Simulation summary

AM05 run on WTiP₂ in P-3m1, neutral titanium vacancy, 36-atom host supercell finished: density of states within about 0.4 eV of the Fermi level = 0.479 states/eV per atom
LDA run on 2H-TaS₂, hafnium at the tantalum position, Hf doping level: 12.5% (remark: doubtful: the cells may differ in a second way, such as a distortion that only some of them made, so their differences needn't come from the stated change) finished: density of states within about 0.4 eV of the Fermi level = 0.592 states/eV per atom